Computed values

With ωB97X-D3(BJ), we obtain for gaseous ZrBr2 (name: zirconium dibromide) a Hirshfeld partial charge on zirconium of 0.43 e, a Hirshfeld net atomic charge on each bromine of -0.22 e, an unpaired spin population on zirconium from Hirshfeld analysis of 1.93 and a Hirshfeld spin population per Br atom of 0.04. Calculations on gaseous ZrF4(thf) (name: tetrafluoro(tetrahydrofuran)zirconium) with ωB97X-D3(BJ) yield a Hirshfeld partial charge on zirconium of 0.87 e, a Hirshfeld net atomic charge on each fluorine of -0.29 e and a Hirshfeld charge on the tetrahydrofuran ligand of 0.28 e.